According to RPBE ΔSCF on r²SCAN+rVV10 geometries, a surface Mo atom (bonded to 2 O and 10 Mo, and to Cl of the adsorbate; 1.1 Å below the adsorbate-free surface's top heavy atom) beside reacted HCl (split into Cl (on Mo) and H (on Mo)) on (110) surface of molybdenum with a 2×1 superstructure of oxygen in threefold hollows at half-monolayer coverage (surface coverage 0.89 nm⁻²) (remark: other products may be lower) has a core-level Mo 3d5/2 binding energy (from the Fermi level, calibrated to one measured line) of 228.30 eV and a core-level Mo 3d5/2 binding-energy shift (relative to the substrate's own line) of 0.40 eV.